Compound, Space group, Case, experimental value, Theory, Result
FeCaSi2O6 hedenbergite, -, "N dopant on an O site (site 1 of 3), 4.17% N", -, AM05, total magnetization of the cell 17 Bohr magnetons; max. atomic spin moment ms 3.754 Bohr magnetons
SnTiO4, I-4m2, "(100) face, 7.6 Å film", -, HSE03, calculated bandgap 4.2 eV
wurtzite aluminum nitride, P63mc, "(10-10) face, 10.8 Å film", AlN (P63mc): electron affinity 1.9 eV, TPSS, EA 2.8 eV
InScYN3, I4mm, -, -, SevenNet-0 (machine-learned potential), enthalpy of formation -1.1 eV atom⁻¹
D03 triiron aluminide, -, "(110) face, 8.0 Å film", -, r²SCAN, average DOS within approximately ±0.2 eV of the Fermi level 0.736 states/eV per atom; electron spin polarization in an energy window around EF -49.62 %; max. atomic spin moment ms 2.701 Bohr magnetons
AgYGe, P31m, "Ga dopant on a Ge site (next to 3 Ag and 6 Y), 1 in 9", -, GGA-PBEsol, unit-cell parameter a 7.055 Å; unit cell dimension c 4.172 Å; ⟨d⟩ from the doped site to its 9 NNs 2.873 Å; relative change in mean atomic volume 0.235 %
NiPdPtFe, Pmmm, -, -, WC, average DOS within approximately ±0.4 eV of the Fermi level 0.928 states/eV per atom; electron spin polarization in an energy window around EF -48.73 %; max. atomic spin moment ms 3.054 Bohr magnetons
GaInSTe, Pmn21, "(100) face, 6.1 Å film", -, MACE-MPA-0+D3(BJ) (machine-learned potential), surface energy per unit area 0.6 J/m²